Task: estimate the a mean-field microkinetic model on rev-vdW-DF2 (worse than guessing on published processes) result for Mo(C6H6)2 + O3 + H2 thermal ALD of Mo on an Mo(321) substrate, reactants dosed in the order listed (doses: 10 Pa for 2 s then 100 Pa for 10 s then 100 Pa for 10 s, with 5 s purges) (remark: this model missed its lab check; every site acts as a step edge in the model; the precursor already loosens a ligand as it lands; the model has no sink for the precursor's carbon, so any that stays limits growth; saturation is unsure, as dense layers rebuild the surface; by-products leave only because the model's crowding weakens their binding; self-limited growth).
Answer: net Mo growth per cycle (400 °C) 2.7 atoms/nm²

Q: What does a mean-field microkinetic model on optB88-vdW//rev-vdW-DF2 (worse than guessing on published processes) give for the thermal ALD cycle MoCl4 → purge → SiH2I2 → purge for MoSi2 on Si-terminated MoSi2(112) of the tetragonal phase (doses: 10 Pa for 2 s then 100 Pa for 10 s, with 5 s purges) (remark: this model missed its lab check; some by-products' volatility is assumed; self-limited growth, off the film's composition)?
A: The net Mo growth per cycle (400 °C) is 0.20 atoms/nm² and the net Si growth per cycle (400 °C) is 0.00 atoms/nm².

Q: What does a mean-field microkinetic model on optB88-vdW//rev-vdW-DF2 (worse than guessing on published processes) give for thermal ALD of Mo3Si on Si-terminated Mo3Si(110) from MoCl5, then SiH2I2 (doses: 10 Pa for 2 s then 100 Pa for 10 s, with 5 s purges) (remark: this model missed its lab check; some by-products' volatility is assumed; etching; that may be false, as this functional puts deposition too far uphill; the amount may depend on the film's assumed reach)?
A: The net Mo growth per cycle (400 °C) is -6.8 atoms/nm² and the net Si growth per cycle (400 °C) is -2.3 atoms/nm².